First-principles data

Formula & Space group & Functional & Electron polaron coupling constant α & Conduction-band polaron binding energy [meV] & Polaron mass for electrons [m₀] & Average LO phonon energy [meV] \\
\hline
InNaBr$_4$ & P2$_1$2$_1$2$_1$, no. 19 & r2SCAN+rVV10 and r2SCAN & 3.27 & 56 & 0.89 & 16 \\
Ga$_2$CaO$_4$ & Pna2$_1$, no. 33 & DFT (r2SCAN) & 2.24 & 122 & 0.58 & 53 \\